DFT results

| Compound | Symmetry | System | Functional | Remark | Result | measured |
|---|---|---|---|---|---|---|
| gaseous OAc⁺ | - | rearranged, cation of: the neutral radical of the acetato ligand | ωB97M-V//ωB97X-D3(BJ) | - | ground-state spin multiplicity 1 | - |
| monoclinic IGZO (InGaZnO$_4$) | P2/m | O–Si defect pair (O$_{i}$–Si$_{Ga}$), cation-ordered cell, minimum-energy defect configuration for every charge state | DD-r²SCAN | not checked against measurements | relaxation volume (charge -1, Fermi level at the valence band top) 1.9 Å³; relaxation volume (charge -1, Fermi level at the conduction band bottom) -1.8 Å³; slope of the formation energy with tensile biaxial strain in the (001) plane (charge -1, Fermi level at the valence band top) -206 meV/%; slope of the formation energy with tensile strain under uniaxial stress along [100] (charge -1, Fermi level at the valence band top) -32 meV/% | - |
| SiO$_2$(101) (α-cristobalite, 4.9 single silanols/nm²) | - | band of the O-H stretch of OH bonded to Si (the lower in wavenumber of 2 such; one mode per cell) at the reacting site after the step Hf-O-H* + HfCl4 → Hf-O-HfCl3* + HCl (earlier: HfCl4 binds at O-H and loses Cl as HCl, then H2O replaces the grafted group's Cl with OH, releasing HCl (three times)), 1.6 nm² supercell | rev-vdW-DF2 | such values missed their lab check in r2SCAN+rVV10; the product may have lower forms | harmonic wavenumber 3600 cm-1 | - |
| amorphous In-Zn oxide (In:Zn = 5:1) | - | In atom (with a share of the trapped electrons; neighbours O at 2.15, 2.17, 2.24, 2.24 and 2.62 Å; nearest metal In at 2.76 Å; 2.96 Å from the defect) at interstitial H (charge -1; as a hydroxyl; nearest metals In at 2.5 Å, In at 2.6 Å, In at 2.6 Å, In at 2.7 Å and In at 3.0 Å) | HSE06 ΔSCF on r²SCAN geometries | not checked against measurements; a learned potential made the glass; it may ionize in a larger cell; metals trap two of the electrons, and in HSE06 such forms are almost never as stable as charge +1; includes a lasting rearrangement of the glass; without the cell's charged background, about 0.2 eV higher per unit of positive charge | core-level In 3d binding-energy shift (relative to its element's mean in the defect-free film) -0.32 eV | - |
| reaction Ti(CH3CH(CH3)O)(CH3C(CH3)O)* → Ti(CH3CH(CH3)O)* + CH3C(CH3)O* on N/Ti-terminated TiN(100) | - | - | harmonic transition-state theory on r²SCAN+rVV10//rev-vdW-DF2 | the same calculation in rev-vdW-DF2 missed its lab check on barriers | log10 of the forward rate constant in s⁻¹ (200 °C) -13.9; log10 of the forward rate constant in s⁻¹ (300 °C) -8.7; log10 of the forward rate constant in s⁻¹ (400 °C) -5.1; log10 of the backward rate constant in s⁻¹ (300 °C, per site at unit coverages) 7.5 | - |
| Ru(0001) (clean surface) | - | Mo atom (in Cl3MoO; bonded to O and 3 Cl, and to 2 Ru of the surface) of the adsorbed product of the step MoOCl4 → MoOCl3* + Cl*, at a coverage of 0.99/nm² | PBEsol ΔSCF on r²SCAN+rVV10 geometries | its lab check passed, but had no case like this; its calibration, in a metal, may not carry over; the product may have lower forms; less sure for a transition metal in a compound | core-level Mo 3d5/2 binding energy (from the Fermi level, calibrated to one measured line) 228.67 eV | - |
| the Al vacancy on Al/Zr-terminated L12 Al3Zr(100) | - | ideal cut, lowest-energy termination | r²SCAN | not checked against measurements; may include the magnetism of the slab's underside; uses lower magnetic states in which it wasn't relaxed | effective formation energy (against the bulk, stoichiometric crystal at 300 °C) 1.64 eV | - |
| a shorted capacitor of polar (Pca21) Hf0.5Zr0.5O2 (001) between W(110) electrodes | - | 8 cation planes thick, ordered alloy, bcc W strained to fit the film, abrupt single-domain model, polarization counted from cubic fluorite, with Nb in place of all the outermost cations and 1/2 O added for each outermost cation at its top interface, polarized toward the top interface | PBEsol on r²SCAN+rVV10 geometries | the same calculation in HSE06 missed its lab check | electron barrier (interface that the polarization points away from) 1.32 eV; electron barrier (interface that the polarization points toward) 1.29 eV; hole barrier (interface that the polarization points away from) 2.72 eV; hole barrier (interface that the polarization points toward) 2.75 eV | - |
| cubic iron (Fe) | Im$\bar{3}$m | - | RPBE | - | lattice constant a 2.861 Å | a = 2.87 Å (α) |
| hexagonal osmium (Os) | P6$_3$/mmc | substrate-free layer, 4.97 nm thick, parallel to the (0001) plane, number of atomic layers N = 23 | r²SCAN | - | density of states at the Fermi level 0.666 states/(eV atom) | - |
| amorphous In-Ga-Zn oxide (In:Ga:Zn = 1:1:4) | - | O atom (bonded to 3 In and 1 Zn; 3.50 Å from the defect) at interstitial H (charge -1; as H on metal; nearest metals Zn at 1.7 Å, In at 2.0 Å, Zn at 2.4 Å, Zn at 3.1 Å and Ga at 3.3 Å) | r²SCAN | not checked against measurements; a learned potential made the glass; usually not the lowest form at this charge; without the cell's charged background, about 0.2 eV higher per unit of positive charge; with the core hole its sign may differ | initial-state O 1s binding-energy shift (relative to its element's mean in the defect-free film) -0.31 eV; initial-state O 1s binding-energy shift (relative to the same atom without the defect) -0.01 eV | - |
| gas-phase dissociative ionization e⁻ + AlEtCl2 → AlCl2⁺ + C2H5 + 2 e⁻ | - | - | r²SCAN-D4//ωB97X-D3(BJ) | not checked against measurements | thermochemical threshold energy at 0 K 10.98 eV | - |
| self-trapped holes (a peroxide at charge +2) in amorphous In-Zn oxide (In:Zn = 2:1) | - | on atoms within a few Å of an O site at the top of the valence band, originally bonded to Zn at 1.90 Å, Zn at 1.91 Å, Zn at 1.98 Å, Zn at 2.11 Å | r²SCAN | a learned potential made the glass; not checked against measurements, and a related check on crystals missed; one site in one model; the holes would rather be in the valence band | transition level below conduction band (+2/0) 1.14 eV; transition level above valence band (+2/0) -0.19 eV | - |
| interstitial H near the interface of pseudomorphic Al0.25Ga0.75As on GaAs(001) | - | 5.6 Å into the Al0.25Ga0.75As from interface 1, bonded to 1 As + 1 Ga at charge +1, bonded to 1 Al at charge -1 | HSE | one site in one model | net spin moment (charge state -1) 0.00 μB; length of the H atom's shortest bond, to Al (charge state -1) 1.701 Å; intrinsic atomic orbital (IAO) charge of the H atom (charge state -1) -0.25 e | - |
| WSi2 | - | (1 1 -1) surface, C11b structure, unreconstructed, vicinal to (110), third lowest-energy edge termination in PBEsol at midway chemical potentials, whose least coordinated atom is W with 5 neighbours, with 1 fewer Si atom per period than the crystal and its terraces would have | LDA on rescaled PBEsol geometries | not checked against measurements | work function 4.18 eV | - |
| the gas-phase dissociation Ta(NtBu)(NMe2)⁻ → Ta(NtBu) + NMe2⁻ | - | - | ωB97M-V//ωB97X-D3(BJ) | not checked against measurements | dissociation energy at 0 K 3.86 eV | - |
| Ir adatom on a free-standing h-BN monolayer with a 21.8° 5-7 grain boundary with N-N bonds | - | - | r²SCAN+rVV10 | this method missed its lab check | binding energy (at its deepest site, against the free atom, positive if bound) 2.30 eV; energy relative to bulk Ir (at its deepest site) 5.28 eV; energy relative to an adatom on the pristine sheet (at its deepest site) -1.24 eV | - |
| gaseous Cr(nacnac)3 | - | nacnac: N,N'-dimethyl-2,4-pentanediiminato | PBE0-D3(BJ) | - | dipole moment 0.05 D; HOMO energy -4.70 eV; computed HOMO-LUMO gap 3.88 eV; zero-point energy 1540.1 kJ/mol; standard entropy at 298 K 826 J/(mol K); harmonic wavenumber of the strongest infrared band 1630 cm-1 | - |
| CO adsorbed on Mo(110) precovered with 8.9 CO per nm² | - | 1.12 nm² cell | optB88-vdW//rev-vdW-DF2 | the same calculation in rev-vdW-DF2 missed its lab check on clean surfaces | adsorption energy (negative if bound) -1.67 eV; change in adsorption energy from the clean surface (positive if weaker) 0.24 eV | - |
| a free-standing (111) film of 2 cation layers cut from non-polar orthorhombic (Pbcn) HfO2 | - | indexed on a 4.9 × 5.7 × 5.2 Å cell, bare | HSE06 on r²SCAN+rVV10 geometries | not checked against measurements; the k-mesh can miss a band edge | electron affinity (from the bulk band edge, mean of both faces) 1.71 eV | - |
| amorphous 1:2:1 indium-gallium-zinc oxide | - | O atom (bonded to 1 In and 2 Ga; 3.47 Å from the defect) at interstitial H (charge -1; as a hydroxyl; nearest metals Zn at 2.5 Å, Zn at 2.5 Å, Zn at 2.5 Å, Ga at 3.2 Å and Ga at 3.2 Å) | r²SCAN | not checked against measurements; a learned potential made the glass; metals trap two of the electrons, and in HSE06 such forms are almost never as stable as charge +1; includes a lasting rearrangement of the glass; without the cell's charged background, about 0.2 eV higher per unit of positive charge; with the core hole its sign may differ | initial-state O 1s binding-energy shift (relative to its element's mean in the defect-free film) 0.50 eV; initial-state O 1s binding-energy shift (relative to the same atom without the defect) 0.09 eV | - |
| bare Mo(110) against amorphous Si$_3$N$_4$ having 4.3 NH$_2$ and 4.3 NH sites per nm² | - | initial uptake of tricarbonyl(cycloheptatriene)molybdenum after the inhibitor acetylacetone (enol) (100 Pa; a full layer wherever it stays), under 10 Pa of precursor | transition-state theory on optB88-vdW//r²SCAN+rVV10 (no better than guessing on published processes) | r2SCAN+rVV10 missed its lab check on sticking probabilities; first steps on ideal surfaces, not a film's selectivity; one patch of a glass that a learned potential made; the slab has a lower form; this approach missed its lab check on selectivity; uptake on Mo(110) may be too high | log10 of the uptake rate on Mo(110) over that on Si3N4 (150 °C) -11.0; log10 of the uptake rate on Mo(110) over that on Si3N4 (250 °C) -9.6; log10 of the uptake rate on Mo(110) over that on Si3N4 (350 °C) -8.6 | - |
| silicon (Si) | - | Li at a substitutional site, defect density 1e20 cm-3, -1 charge state, 2 unpaired spins, electron-phonon scattering not included | HSE06 (partly with r²SCAN force constants) + T-matrix and Boltzmann transport | the same calculation in r2SCAN missed its lab check on dopants that give free carriers; leaves out scattering by the defect's spin or reorientation; rough, as its electronic state depends on the k-points; rough, as an atom is too loosely held to be harmonic | lattice thermal conductivity at 300 K (with only the defect's mass change) 147 W/(m K); lattice thermal conductivity at 300 K (with only the defect's force-constant change) 42.6 W/(m K) | - |
| HfO$_2$ in the polar orthorhombic Pca2_1 structure doped with Sn at 3.12% of cation sites and containing uncompensated O vacancies at 3.12% of O sites | - | zero pressure, single Hf$_{31}$SnO$_{62}$ SQS realization, uniform (no nucleation or domain walls) switching via Pbcm with through-plane O displacement past the cations | GGA-PBEsol | not checked against measurements | switching barrier 168.2 meV per formula unit; energy of the reversed state relative to the start, with the dopants left in place 37.3 meV per formula unit; spontaneous polarization (half the charge switched along c) 69.3 μC/cm² | - |